At the HSE06 level, sodium copper cadmium sulfide (NaCuCdS2) (space group P3m1) (under 6 GPa) shows a calculated band gap of 1.5 eV.
According to HSE06@PBE, wurtzite Si0.5Ge0.5 (space group P6_3mc) has a calculated band gap of 1.0 eV. In experiments on Si0.5Ge0.5 (alloy, amorphous), the optical gap is 1.43 eV (film, hydrogenated a-Si,Ge:H, about 50 at.% Ge, magnetron sputtered, Tauc plot).
At the optB88-vdW level, barium oxide (BaO) (space group P6_3mc) shows a calculated band gap of 2.2 eV. In experiments on BaO (rocksalt, Fm-3m), the band gap is 4.0 eV.
At the HISS level, titanium zirconium molybdenum selenide (Ti2ZrMoSe8) (space group C2/m) (biaxially strained by +3% in the (100) plane, cell otherwise fixed) shows a calculated band gap of 0.0 eV.
At the DSH level, C7H3F2N (space group P2_1/m) (under 2 GPa) shows a calculated band gap of 5.9 eV.
According to vdW-DF3-opt1, lithium gold iodide (Li3AuI4) (space group Amm2) (keeping the Li3AgI4 lattice) has a calculated band gap of 1.5 eV.
According to HSEsol, Ti3Pd2Ni2P4 (space group Pm) has a calculated band gap of 0.0 eV.
At the GGA-PBEsol level, Sc4CSeS2 (space group P-1) (biaxially strained by +1.2% in the (001) plane) shows a calculated band gap of 0.0 eV.
At the WC level, ruthenium oxide (RuO2) (space group C2/m) shows a calculated band gap of 0.0 eV. Measurements on RuO2 (rutile, P42/mnm) find a band gap of 0 eV (metallic, no gap).
According to HSE06, Li2Ba2SbBi (space group P-6m2) has a calculated band gap of 1.2 eV.
At the LDA level, indium gallium aluminum nitride (InGa4AlN6) (space group P3) (under uniaxial strain of -1% in the [0001] direction) shows a calculated band gap of 1.9 eV.
According to r²SCAN, Hg5CdSSe5 (space group P3m1) has a calculated band gap of 0.0 eV.
According to BLYP, Y3InS6 (space group Cmc21) (-2.25% uniaxial strain along [100], other dimensions held) has a calculated band gap of 1.9 eV.
At the PBEsol0 level, Ag2BaSiSe2Te2 (space group Fmm2) (+3% strain along [001], no Poisson relaxation) shows a calculated band gap of 1.9 eV.
At the HSE06 level, InLaSeTe (space group R3m) shows a calculated band gap of 1.3 eV.
According to HSE06, titanium niobium antimonide (Ti2NbSb) (space group Ama2) has a calculated band gap of 0.0 eV.
At the LDA level, cesium rubidium palladium selenide (CsRbPdSe2) (space group C2/m) (ordering with C2/m symmetry, 36% of pairs unlike) shows a calculated band gap of 0.8 eV.
At the r²SCAN level, GaAuOS (space group P2_1/c) shows a calculated band gap of 2.0 eV.
According to HSE06, LuAlB2O6 (space group R-3) (+2.4% biaxial strain in the (0001) plane, other dimensions held) has a calculated band gap of 7.5 eV.
According to PBEsol+DMFT, sodium copper nickel selenide (NaCuNiSe2) (space group Cm) has a calculated band gap of 0.0 eV.
At the PBE0 level, beryllium selenide (BeSe2) (space group Pnnm) (under 4 GPa) shows a calculated band gap of 1.7 eV.
At the rVV10 level, C6H14N2Te10 (space group P-1) (-1.6% uniaxial strain along [100]) shows a calculated band gap of 0.7 eV.
At the HSE06 level, the Co-Cu-Al compound CoCu4Al2 (space group I4mm) shows a calculated band gap of 0.0 eV.
According to BLYP, the Hf-Nb-Fe compound Hf4NbFe5 (space group P4/mmm) (spin polarization neglected) has a calculated band gap of 0.0 eV.
At the mTASK level, the Co-Au-Cu-Bi compound CoAuCuBi3 (space group P-3m1) (under 1.5 GPa) shows a calculated band gap of 0.0 eV.
At the r²SCAN level, cesium gold phosphide (CsAu2P) (space group I4_1/amd) shows a calculated band gap of 1.2 eV.
At the GGA-PBEsol level, Al3In3As4P2 (space group Cm) shows a calculated band gap of 0.9 eV.
According to rev-vdW-DF2, 2H-VS2 (space group P6_3/mmc) ([1-100]–[0001] shear strain: +1.2%) has a calculated band gap of 0.0 eV.
According to rev-vdW-DF2, GaOBr (space group Pmmn) has a calculated band gap of 2.3 eV.
According to GGA-PBEsol, the U-Cu compound UCu2 (space group Cmcm) has a calculated band gap of 0.0 eV.
At the LAK level, K2CdH4 (space group I4/mmm) (on the lattice of K2MgH4) shows a calculated band gap of 1.8 eV.
According to GGA-PBEsol, the Ir-Co compound IrCo3 (space group P-6m2) (remark: not the ground state) has a calculated band gap of 0.0 eV.